First-principles data

Task: estimate the HSE06 ΔSCF on r²SCAN+rVV10 geometries result for an N atom (in a molecule with no bond to the surface; bonded to 2 H and C; accepting an H bond from O) of intact adsorbed aniline on SiO2 (amorphous, 4.1 surface OH per nm²) (surface concentration Γ = 0.69 nm⁻²) (remark: its lab check passed, but had no case like this; one small patch, and a learned potential made the glass; the surface is metastable, as it has a lower form).
Answer: N 1s XPS peak position on a binding-energy scale zeroed at the adsorbate-free surface's vacuum level and calibrated with one measured line 405.30 eV

Task: estimate the HSE06 ΔSCF on r²SCAN+rVV10 geometries result for a surface N atom (bonded to H and Si, and to Si of the adsorbate; donating an H bond to N; level with the adsorbate-free surface's top heavy atom) beside the adsorbed product of the step N-SiH2(NEt2)* + H → N-SiH2(NEtCHMe)* + H2 (earlier: SiH2(NEt2)2 binds at N-H and loses NEt2 as HNEt2) on NH2/NH-terminated β-Si3N4(0001) with 6.0 NH2 nm⁻² and 6.0 NH nm⁻² (surface concentration Γ = 0.67 nm⁻²) (remark: its lab check passed, but had no case like this; the product may have lower forms).
Answer: N 1s XPS peak position on a binding-energy scale zeroed at the adsorbate-free surface's vacuum level and calibrated with one measured line 401.46 eV and ΔEB(N 1s) relative to the substrate line 1.02 eV

Task: estimate the r²SCAN ΔSCF on r²SCAN+rVV10 geometries result for an N atom (bonded to 2 C and Al; one of 3 alike) of intact adsorbed Al(NMe2)3 on Ru(0001) with one hcp-bound O atom per four top-layer Ru atoms (2×2 periodicity) (surface concentration Γ = 0.99 nm⁻²) (remark: its lab check passed, but had no case like this).
Answer: Fermi-referenced N 1s XPS binding energy calibrated to a single measured peak 397.62 eV

Q: What does PBEsol ΔSCF on r²SCAN+rVV10 geometries give for an N atom (bonded to 2 C and Si) of intact adsorbed SiMe2(NMe2)2 on HfO2 (amorphous, 6.7 surface OH per nm²) (surface concentration Γ = 0.84 nm⁻²) (remark: its lab check passed, but had no case like this; one small patch, and a learned potential made the glass)?
A: The N 1s XPS peak position on a binding-energy scale zeroed at the adsorbate-free surface's vacuum level and calibrated with one measured line is 403.34 eV.

Q: What does PBEsol ΔSCF on r²SCAN+rVV10 geometries give for a surface N atom (bonded to 4 Ta, and to Si of the adsorbate; 0.3 Å above the adsorbate-free surface's top heavy atom) beside intact adsorbed SiMe2(NMe2)2 on distorted, bare (100) slab of cubic TaN (surface concentration Γ = 0.65 nm⁻²) (remark: its lab check passed, but had no case like this; the thin slab distorts; the surface is metastable, as it has a lower form; partly dissociated, with a bond stretched by over 18%; the slab is probably too thin, so it may be 0.4 eV off)?
A: The Fermi-referenced N 1s XPS binding energy calibrated to a single measured peak is 398.27 eV and the ΔEB(N 1s) relative to the substrate line is -0.37 eV.

Task: estimate the r²SCAN ΔSCF on r²SCAN+rVV10 geometries result for a surface N atom (bonded to 5 Ti, and to Mo of the adsorbate; 0.1 Å below the adsorbate-free surface's top heavy atom) beside the adsorbed product of the step MoO2Cl* → MoO2* + Cl* (earlier: MoO2Cl2 dissociates at its bond to Cl) on bare TiN(100) surface (surface concentration Γ = 0.86 nm⁻²) (remark: its lab check passed, but had no case like this; the product may have lower forms).
Answer: Fermi-referenced N 1s XPS binding energy calibrated to a single measured peak 397.69 eV, ΔEB(N 1s) relative to the substrate line 0.47 eV, initial-state contribution to the N 1s core-level shift relative to the substrate peak 0.45 eV and ΔBE_final(N 1s) vs. substrate peak 0.02 eV

Q: What does HSE06 ΔSCF on r²SCAN+rVV10 geometries give for an N atom (in C12H31N4W; bonded to 2 C and W; accepting an H bond from O) of reacted W(NtBu)2(NMe2)2 (turned into C12H31N4W (with H from the slab, on O)) on amorphous Al2O3 with 7.2 OH per nm² (coverage 0.45 per nm²) (remark: its lab check passed, but had no case like this; one small patch, and a learned potential made the glass; the surface is metastable, as it has a lower form; other products may be lower)?
A: The N 1s XPS peak position on a binding-energy scale zeroed at the adsorbate-free surface's vacuum level and calibrated with one measured line is 403.52 eV.

Q: What does r²SCAN ΔSCF on r²SCAN+rVV10 geometries give for a surface N atom (bonded to 3 Al, and to Hf of the adsorbate; 1.8 Å below the adsorbate-free surface's top heavy atom) beside the adsorbed product of the step N-H* + N-Hf(NH2)3* → (N)2Hf(NH2)2* + NH3 (earlier: HfCl4 binds at N-H and loses Cl as HCl, then NH3 replaces the grafted group's Cl with NH2, releasing HCl (three times)) on AlN(10-10), with one NH2 on each top Al and one H on each top N (coverage 1.08 per nm²) (remark: its lab check passed, but had no case like this; the product may have lower forms)?
A: The N 1s XPS peak position on a binding-energy scale zeroed at the adsorbate-free surface's vacuum level and calibrated with one measured line is 400.58 eV, the ΔEB(N 1s) relative to the substrate line is -0.29 eV, the initial-state contribution to the N 1s core-level shift relative to the substrate peak is -0.28 eV and the ΔBE_final(N 1s) vs. substrate peak is -0.01 eV.

Task: estimate the RPBE ΔSCF on r²SCAN+rVV10 geometries result for an N atom (bonded to 2 H and N, and to Mo of the surface; one of 2 alike) of intact adsorbed N2H4 on O(2×1)/Mo(110) with threefold-hollow adsorption at θ_O = 0.5 (surface concentration Γ = 0.89 nm⁻²).
Answer: Fermi-referenced N 1s XPS binding energy calibrated to a single measured peak 401.15 eV

Q: What does RPBE ΔSCF on r²SCAN+rVV10 geometries give for an N atom (in C8H24N4Ta; bonded to 2 C and Ta, and to Rh of the surface; one of 2 alike) of reacted Ta(NMe2)5 (split into C8H24N4Ta (on Rh) and C2H6N (on Rh)) on bare Rh(111) surface (surface concentration Γ = 1.01 nm⁻²) (remark: its lab check passed, but had no case like this; other products may be lower)?
A: The Fermi-referenced N 1s XPS binding energy calibrated to a single measured peak is 398.40 eV.

Task: estimate the r²SCAN ΔSCF on r²SCAN+rVV10 geometries result for an N atom (bonded to 2 N, and to Ru of the surface) of intact adsorbed benzotriazole on bare RuAl(110) surface (surface concentration Γ = 1.00 nm⁻²) (remark: its lab check passed, but had no case like this).
Answer: Fermi-referenced N 1s XPS binding energy calibrated to a single measured peak 399.55 eV

Task: estimate the PBEsol ΔSCF on r²SCAN+rVV10 geometries result for an N atom (bonded to 2 C and Sb; one of 3 alike) of gaseous tris(dimethylamido)antimony (Sb(NMe2)3) (isolated-molecule calculation) (remark: its lab check passed, but lacked some of these elements).
Answer: binding energy Eb of the nitrogen 1s level with respect to the vacuum level on a scale anchored to one measured peak 403.49 eV and ΔBE(N 1s) vs. gas-phase NH3 (reference N bonded to 3 H) -2.03 eV